First-principles data

- β-silicon nitride, pair made of Si-site P and Si-site P, charge -1, spin 1/2, about C1 symmetry, nucleus: N with 3 Si at 1.72 to 1.74 Å, 3.04 Å from the atom with the most spin: HSE06 (remark: this charge is never the stable one) ¹⁴N principal hyperfine coupling constant (smallest in magnitude) 2.78 MHz, ¹⁴N A-tensor eigenvalue of intermediate magnitude 2.86 MHz, A(¹⁴N) principal value (largest in magnitude) 8.04 MHz, core-polarization contribution to the ¹⁴N isotropic hyperfine coupling constant -1.55 MHz
- sinoite (disilicon dinitride oxide), Si-site Fe, charge 0, spin 2, about C1 symmetry, nucleus: N with 2 Si at 1.73 Å and 1 Fe at 1.81 Å, 1.81 Å from the atom with the most spin: HSE06 ¹⁴N principal hyperfine coupling constant (smallest in magnitude) 3.22 MHz, ¹⁴N A-tensor eigenvalue of intermediate magnitude -3.87 MHz, A(¹⁴N) principal value (largest in magnitude) 7.47 MHz, core-polarization contribution to the ¹⁴N isotropic hyperfine coupling constant 0.82 MHz
- wurtzite gallium(III) nitride in No. 186, pair made of a N vacancy and a Ga vacancy, charge +3, spin 3/2, about Cs symmetry, nucleus: N with 3 Ga at 1.93 to 1.94 Å, with the most spin, mean of 3 alike: HSE06 (remark: a state with opposed spins is lower; the ground state is unsure) ¹⁴N principal hyperfine coupling constant (smallest in magnitude) -1.85 MHz, ¹⁴N A-tensor eigenvalue of intermediate magnitude -1.94 MHz, A(¹⁴N) principal value (largest in magnitude) 37.1 MHz, core-polarization contribution to the ¹⁴N isotropic hyperfine coupling constant -13.2 MHz
- wurtzite AlN in P63mc, Si on N's site, charge +2, spin 3/2, about C3v symmetry, nucleus: N with 4 Al at 1.86 to 1.91 Å, 2.94 Å from the atom with the most spin, mean of 3 alike: HSE06 ¹⁴N principal hyperfine coupling constant (smallest in magnitude) 3.99 MHz, ¹⁴N A-tensor eigenvalue of intermediate magnitude 4.00 MHz, A(¹⁴N) principal value (largest in magnitude) 9.52 MHz, core-polarization contribution to the ¹⁴N isotropic hyperfine coupling constant -1.70 MHz
- hexagonal boron nitride, N-site O, at the measured lattice, charge 0, spin 1/2, about Cs symmetry, nucleus: N with 3 B at 1.44 to 1.45 Å, 3.9 Å from the atom with the most spin, mean of 2 alike: HSE06 ¹⁴N principal hyperfine coupling constant (smallest in magnitude) 1.42 MHz, ¹⁴N A-tensor eigenvalue of intermediate magnitude 1.46 MHz, A(¹⁴N) principal value (largest in magnitude) 2.12 MHz, core-polarization contribution to the ¹⁴N isotropic hyperfine coupling constant -0.09 MHz
- cubic magnesia in No. 225, pair made of a Mg vacancy and O-site N, charge -2, spin 1/2, about C4v symmetry, nucleus: N with 5 Mg at 2.09 to 2.10 Å, part of the defect and with the most spin: HSE06 ¹⁴N principal hyperfine coupling constant (smallest in magnitude) -16.1 MHz, ¹⁴N A-tensor eigenvalue of intermediate magnitude -16.1 MHz, A(¹⁴N) principal value (largest in magnitude) 96.1 MHz, core-polarization contribution to the ¹⁴N isotropic hyperfine coupling constant -36.5 MHz
- zircon-type hafnium orthosilicate, O-site N, charge +2, spin 1/2, about C1 symmetry, nucleus: N with 1 O at 1.41 Å, 1 Si at 1.84 Å and 1 Hf at 2.19 Å, part of the defect and with the most spin: HSE06 (remark: a lower, rearranged state exists) ¹⁴N principal hyperfine coupling constant (smallest in magnitude) -2.91 MHz, ¹⁴N A-tensor eigenvalue of intermediate magnitude -4.20 MHz, A(¹⁴N) principal value (largest in magnitude) 124 MHz, core-polarization contribution to the ¹⁴N isotropic hyperfine coupling constant -42.4 MHz
- rutile stannic oxide, O-site N, charge +2, spin 1/2, about C1 symmetry, nucleus: N with 1 O at 1.40 Å and 2 Sn at 2.06 to 2.25 Å, part of the defect and with the most spin: HSE06 (remark: this charge is never the stable one) ¹⁴N principal hyperfine coupling constant (smallest in magnitude) 0.73 MHz, ¹⁴N A-tensor eigenvalue of intermediate magnitude 4.34 MHz, A(¹⁴N) principal value (largest in magnitude) 126 MHz, core-polarization contribution to the ¹⁴N isotropic hyperfine coupling constant -42.3 MHz